Simulation summary

[PBEsol] CsCl2 in C2/m: average volume per atom = 37.6 Å³ per atom
[HSE06] Cd2SSe in I41/amd, at 2 GPa (remark: without LO-TO splitting): highest phonon wavenumber at q = 0 (without LO–TO splitting) = 250 cm^-1
[rVV10] ordered GeTe1.5Se0.5 in Cm, no. 8: density = 5.092 g/cc, mean nearest-neighbor separation = 2.572 angstrom, a = 11.50 angstrom, lattice parameter b = 6.507 angstrom, lattice parameter c = 6.248 angstrom, β (conventional cell) = 122.1 degrees
[MACE-MPA-0 (machine-learned potential)] TiTa2Nb3C3 in R3, no. 146 (remark: doubtful: the cell is unstable against strain in DFT): elastic tensor component C44 = 65.42 GPa, ν_VRH = 0.323, longitudinal acoustic velocity (polycrystalline average) = 6.078 km/s, vt (polycrystal) = 3.108 km/s, elastic-constant Debye temperature TD = 432.1 K
[r²SCAN] Sr2BaBN3 in P4/mmm, no. 123 (remark: doubtful): hole effective mass (harmonic mean over directions) = 0.767 m₀
[PBEsol] Mo2Si in I4/mcm, no. 140: formation energy per atom = -0.36 eV per atom
[rSCAN] BaPdO3 in P6_3/mmc, no. 194 (remark: doubtful: it includes the strain energy of another functional's geometry): ΔE relative to P63mc = 10.02 meV per atom
[rVV10] Mo4S5Se3 in Pm: average volume per atom = 19.9 Å³ per atom